compound & symmetry & method & remark & ΔE_f [eV atom⁻¹] & experimental value \\
\hline
Au4 Br1 Cl1 K4 Rb2 & I-4m2 & PET-OMat-S (machine-learned potential) & - & -0.8 & - \\
disodium diselenide (NaSe) & P-62m & r²SCAN+D4 & doubtful: it includes the strain energy of another functional's geometry & -1.0 & formation enthalpy = -194.2 kJ/mol \\
As3 Bi1 Cd2 Ge2 & C2 & HSE06 & - & -0.1 & - \\
TiPt4Al intermetallic & Cmmm & HSE06 & - & -1.0 & - \\
Ga5 P4 Sb1 & R3m & HSE06 & - & -0.4 & - \\
CaCuP (calcium copper phosphide) & P63/mmc & r²SCAN+D3(BJ) & doubtful: it includes the strain energy of another functional's geometry & -1.0 & - \\
Ti4STe7 & P3m1 & PET-MAD-S 1.6 (machine-learned potential) & doubtful: it includes the strain energy of another functional's geometry & -0.8 & - \\
antiperovskite Mn3InN & - & r²SCAN & - & -0.3 & - \\
ZrPt2Zn intermetallic & P4/mmm & BLYP & - & -0.7 & - \\
Sr4SbBr5 & C2/m & r²SCAN & - & -2.2 & - \\
Ag4 Br1 I3 & I-42m & PBEsol & - & -0.4 & - \\
As3 Ga3 In2 P2 & R3m & N12 & - & -0.3 & - \\
AgCa2GaTe4 & I-42m & PBEsol & - & -0.7 & - \\
Ti2Ru3Al & P4/mmm & AM05 & - & -0.7 & - \\
MnZn3Te4 (manganese zinc telluride) & P-42m & r²SCAN+rVV10 & doubtful: it includes the strain energy of another functional's geometry & -0.5 & - \\
W2PtPd3 intermetallic & Pmm2 & r²SCAN+SOC & - & -0.1 & - \\
PbHgBe2Te4 (lead mercury beryllium telluride) & P3m1 & PET-MAD-S 1.6 (machine-learned potential) & - & -0.3 & - \\
ZrS & Cmcm & LDA & - & -1.9 & - \\
As3 Cd2 Ge2 P1 & C2 & r²SCAN & - & -0.2 & - \\
Br1 Cs1 F3 O1 Ta1 & P1 & SevenNet-l3i5+D3(BJ) (machine-learned potential) & - & -2.8 & - \\
Ba1 I1 O6 Rb1 Sr1 & R3 & r²SCAN & - & -1.8 & - \\
IrRh5Si4 (iridium rhodium silicide) & C2/m & PBEsol & - & -0.8 & - \\
As1 In5 P3 Sb1 & Cm & optB86b-vdW & doubtful: it includes the strain energy of another functional's geometry & -0.1 & - \\
Li2 Se3 Si1 & Cc & HSE06 & - & -1.0 & - \\